orthorhombic YMoO3 [Pnma] was studied in r2SCAN+U, where its free path beyond which half of the heat is carried at 300 K by the Boltzmann equation in r2SCAN+U equals 2.4 nm and its share of the heat-carrying phonons' scattering that is by four-phonon collisions at 300 K by the Boltzmann equation in r2SCAN+U equals 26.3 %.